(110) tetragonal perovskite HfO3Sr surface, terminated by O over Hf2O2, from the bulk band edges by r2SCAN → electron affinity 1.37 eV
CuSScSe2Sr [Cmcm], point defect V(Cu), in the growth regime where the defect forms most readily by r²SCAN with HSE06 band edges → charge-state +1 formation energy (EF at the VB maximum) 0.93 eV, charge-state 0 formation energy (EF at the VB maximum) 0.69 eV, charge-state -1 formation energy (EF at the VB maximum) 0.71 eV